Computed values

[TPSS] Mg5Pd4Ni [P4/mmm] (remark: doubtful: it includes the strain energy of another functional's geometry): ΔEf = -0.56 eV atom⁻¹